r²SCAN molecular dynamics gives one impact of a neutral 50 eV Ar atom on Cl/Si0.5Ge0.5(100)-(2×1) at a coverage of 1 Cl per dimer atom (vertical incidence, aimed 0.1 Å from the highest Si, line passing 0.64 Å from an Cl at z = +1.9 Å and 0.10 Å from an Si at z = 0 (z up from the top), slab 0 K) (remark: the slab is thin for this impact; one trajectory, not a mean) an E_kin of the remaining atoms at the final time step (614 fs) of 7.96 eV, a ΔE_pot at end of run (614 fs) of 18.07 eV and an energy extracted by the damping forces emulating the rest of the solid over the whole 614 fs run of 22.67 eV. r²SCAN molecular dynamics gives one impact of a neutral 50 eV Ar atom on Si(100)-(2×1) with H-saturated dimers (1 H on each dimer Si) (incident at 75° from the normal, on a line that passes 1.98 Å from H 1.4 Å above the top and 1.01 Å from H 1.4 Å above the top, slab at 0 K) (remark: one trajectory, not a mean) an E_kin of the remaining atoms at the final time step (297 fs) of 5.57 eV, a ΔE_pot at end of run (297 fs) of 11.93 eV and an energy extracted by the damping forces emulating the rest of the solid over the whole 297 fs run of 1.92 eV. r²SCAN molecular dynamics gives one impact of a neutral 50 eV Ar atom on reconstructed bare β-Si3N4(0001) (θ = 30°, impact parameters 0.99 Å to N at 1.7 Å below the top and 1.98 Å to Si at 1.9 Å below the top, T = 0 K) (remark: one trajectory, not a mean) an E_kin of the remaining atoms at the final time step (440 fs) of 5.69 eV, a ΔE_pot at end of run (440 fs) of 5.65 eV and an energy extracted by the damping forces emulating the rest of the solid over the whole 440 fs run of 34.07 eV. r²SCAN molecular dynamics predicts that one impact of a neutral 25 eV Kr atom on amorphous SiO2 bearing F, in a rearranged configuration (normal incidence, aimed 0.1 Å from the highest Si atom, on a line passing 0.89 Å from an F 0.8 Å above the top and 0.10 Å from an Si 0.4 Å below the top, slab at 0 K) (remark: the total energy wasn't well conserved; one trajectory, not a mean; a learned potential made the glass) has an E_kin of the remaining atoms at the final time step (468 fs) of 5.06 eV, a ΔE_pot at end of run (468 fs) of 9.36 eV and an energy extracted by the damping forces emulating the rest of the solid over the whole 468 fs run of 10.86 eV. r²SCAN molecular dynamics gives one impact of a neutral 50 eV Ar atom on bare (110) face of Mo (at normal incidence, aiming point 0.1 Å from the highest Mo atom, line of incidence 0.10 Å from surface Mo and 1.47 Å from Mo at a depth of 2.1 Å, substrate at 0 K) (remark: one trajectory, not a mean) an E_kin of the remaining atoms at the final time step (579 fs) of 6.54 eV, a ΔE_pot at end of run (579 fs) of 10.97 eV and an energy extracted by the damping forces emulating the rest of the solid over the whole 579 fs run of 21.32 eV.